First-principles data

We ran HSE on Si on Se's site in free-standing monolayer 2H-WSe2 (remark: such sites, shapes and spins missed their lab check) and found that its total spin magnetisation (q = 0) is 0.0 Bohr magnetons, its minimum Si–W distance for defect charge 0 is 2.38 Å, its Bader partial charge on the Si atom, cell charge 0 is 0.40 e, its total spin magnetisation (q = -1) is 1 Bohr magnetons, its minimum Si–W distance for defect charge -1 is 2.46 Å and its Bader partial charge on the Si atom, cell charge -1 is 0.15 e. When a Zn atom (bonded to 4 O; 3.48 Å from the defect) (the lower in shift of 2 such) at an O vacancy (charge 0; the missing O was bonded to 3 Ga; nearest metals Ga at 1.4 Å, Ga at 1.7 Å, Ga at 1.9 Å, Zn at 3.5 Å and Zn at 3.5 Å) in a-InGaZnO (In:Ga:Zn = 1:3:2) is calculated with r²SCAN (remark: not checked against measurements; a learned potential made the glass; with the core hole its sign may differ), the ΔE_B(Zn 1s, initial state) with respect to the pristine-film Zn average is -0.25 eV and the initial-state Zn 1s core-level binding energy shift relative to the same atom in the defect-free structure is -0.01 eV. When an In atom (with a share of the trapped electrons; neighbours O at 2.07, 2.12, 2.15 and 2.21 Å; nearest metal Zn at 2.84 Å; 2.03 Å from the defect) at an O vacancy (charge 0; the missing O was bonded to 2 In and 2 Zn; nearest metals Zn at 1.6 Å, In at 2.0 Å, Zn at 2.2 Å, In at 2.6 Å and Zn at 2.7 Å) in a-In-Zn-O (cation ratio In:Zn = 1:3) is calculated with r²SCAN (remark: such values missed their lab check, which had only other elements; a learned potential made the glass; it may ionize in a larger cell; the sign means little, as η is near 1), the ¹¹⁵In quadrupolar coupling constant C_Q is -149 MHz and the electric field gradient asymmetry parameter is 0.94. We ran r2SCAN+rVV10 on SiMe3(OEt) adsorbed on hydroxylated anatase TiO2(001), with 4.7 terminal OH per nm² (coverage 0.78 per nm², intact) (remark: the real surface's reconstruction is left out) and found that its deformation energy of the substrate is 0.08 eV, its distortion energy of the adsorbate, E_dist,ads is 0.05 eV, its interaction energy of the deformed adsorbate and surface is -1.05 eV and its E_ads,nl (nonlocal dispersion part of the adsorption energy) is -0.39 eV.